{"formula": "theta-Al2O3", "case": "N–vacancy defect pair (N_{O}–v_{Al}), charge 0, spin 1, on the Al site with 4 O at a mean 1.77 Å and the O site with 3 Al at a mean 1.83 Å, about Cs symmetry, nucleus: N with 1 O at 1.27 Å and 1 Al at 2.30 Å, part of the defect and with the most spin", "xc": "PBEsol on HSE06 geometries", "isotropic ¹⁴N hfcc [MHz]": 25.3, "¹⁴N anisotropic hyperfine constant b (A∥ = a + 2b) [MHz]": -18.8, "e²Qq/h (¹⁴N) [MHz]": 2.46, "N↑ − N↓ in the atom's Voronoi cell [electrons]": 1.303}
{"formula": "pristine p(2×2)-reconstructed Si(100) with buckled dimers", "case": "C atom (in C8H21N2Si; bonded to N and 3 C; C-N 1.48 Å, C-C 1.53 Å) of reacted SiH2(NHtBu)2 (split into C8H21N2Si (on Si) and H (on Si)), adsorbate coverage of 0.42 per nm²", "xc": "r2SCAN ΔSCF on r2SCAN+rVV10 geometries", "remark": "not checked against measurements; other products may be lower", "core-level C 1s binding-energy shift (relative to C bonded to N and 3 C in gaseous SiH2(NHtBu)2) [eV]": 0.17, "initial-state part of the C 1s shift (relative to C bonded to N and 3 C in gaseous SiH2(NHtBu)2) [eV]": 1.39, "final-state (screening) part of the C 1s shift (relative to C bonded to N and 3 C in gaseous SiH2(NHtBu)2) [eV]": -1.22}